We ran AK13 on CaSnC4N4S4 [C2] and found that its calculated E$_{g}$ is 3.5 eV.
When Sc$_{2}$PSb [No. 123] is calculated with r²SCAN, the frequency of the lowest Γ-point optical mode (negative values denote imaginary frequencies) is 94.45 1/cm.
When AgCNS [No. 160] (uniaxial strain ε = +0.5% along [1$\bar{1}$00]) is calculated with r2SCAN+SOC, the calculated direct band gap is 2.964 eV.
We ran r²SCAN on Rb$_{2}$NaScCl$_{6}$ [No. 225] (remark: doubtful: two programs disagree under PBEsol) and found that its median photon energy hν for optical transitions is 10.18 eV.